DFT results

Calculations on Sr3IrO6 (P2_1/c) with r2SCAN meta-GGA yield an elongation of the Wulff polyhedron of 1.02, a surface area fraction of the dominant form on the equilibrium crystal shape of 23 %, a ⟨γ⟩_Wulff of 1.12 J/m², an E_form (5 nm NP) of -2.161 eV/atom and a Wadell sphericity of the Wulff polyhedron of 0.94.
Calculations on K3Rh9In3Sn8 (R-3m) with r2SCAN+rVV10 yield an elongation of the Wulff polyhedron of 1, a flatness of the Wulff construction of 5.19, a surface area fraction of the dominant form on the equilibrium crystal shape of 73 % and a ⟨γ⟩_Wulff of 0.37 J/m².
Calculations on Ba3AlO5 (I4/mcm) with r2SCAN meta-GGA yield an elongation of the Wulff polyhedron of 1.11, a flatness of the Wulff construction of 1, a surface area fraction of the dominant form on the equilibrium crystal shape of 78 %, a ⟨γ⟩_Wulff of 0.62 J/m², an E_form (5 nm NP) of -2.757 eV/atom and a Wadell sphericity of the Wulff polyhedron of 0.91.
Calculations on CuVMo3S8 (R3m) with r2SCAN meta-GGA yield an elongation of the Wulff polyhedron of 1.01, a flatness of the Wulff construction of 1, a surface area fraction of the dominant form on the equilibrium crystal shape of 97 %, a ⟨γ⟩_Wulff of 0.50 J/m², an E_form (5 nm NP) of -0.777 eV/atom and a Wadell sphericity of the Wulff polyhedron of 0.81.
With r2SCAN+rVV10, we obtain for Ag (Fm-3m) an elongation of the Wulff polyhedron of 1, a flatness of the Wulff construction of 1, a surface area fraction of the dominant form on the equilibrium crystal shape of 46 %, a ⟨γ⟩_Wulff of 1.26 J/m², an E_form (5 nm NP) of 0.169 eV/atom and a Wadell sphericity of the Wulff polyhedron of 0.96. In the lab, it shows a mean surface energy of 1.12 J/m² (at the melting point).
Calculations on In2BiP (I-42d) with r2SCAN+rVV10 yield an elongation of the Wulff polyhedron of 1, a flatness of the Wulff construction of 1, a surface area fraction of the dominant form on the equilibrium crystal shape of 61 %, a ⟨γ⟩_Wulff of 0.58 J/m², an E_form (5 nm NP) of -0.011 eV/atom and a Wadell sphericity of the Wulff polyhedron of 0.92.
Calculations on Ta3Au2C2 (R-3m) with r2SCAN meta-GGA yield an elongation of the Wulff polyhedron of 1, a flatness of the Wulff construction of 1.52, a surface area fraction of the dominant form on the equilibrium crystal shape of 36 %, a ⟨γ⟩_Wulff of 1.57 J/m², an E_form (5 nm NP) of -0.299 eV/atom and a Wadell sphericity of the Wulff polyhedron of 0.87.
Calculations on Na2Si2O5 (P2_1/c) with r2SCAN meta-GGA yield an elongation of the Wulff polyhedron of 1.18, a flatness of the Wulff construction of 2.48, a surface area fraction of the dominant form on the equilibrium crystal shape of 58 %, a ⟨γ⟩_Wulff of 0.74 J/m², an E_form (5 nm NP) of -2.632 eV/atom and a Wadell sphericity of the Wulff polyhedron of 0.75.
With r2SCAN meta-GGA, we obtain for NaCa5Nb6O19 (Cmc2_1) an elongation of the Wulff polyhedron of 1.02, a flatness of the Wulff construction of 1.83, a surface area fraction of the dominant form on the equilibrium crystal shape of 47 %, a ⟨γ⟩_Wulff of 0.93 J/m², an E_form (5 nm NP) of -2.943 eV/atom and a Wadell sphericity of the Wulff polyhedron of 0.84.
Calculations on Sm2RhCu (P2_1/m) with r2SCAN meta-GGA yield an elongation of the Wulff polyhedron of 1.11, a flatness of the Wulff construction of 1.11, a ⟨γ⟩_Wulff of 1.06 J/m², an E_form (5 nm NP) of -0.360 eV/atom and a Wadell sphericity of the Wulff polyhedron of 0.92.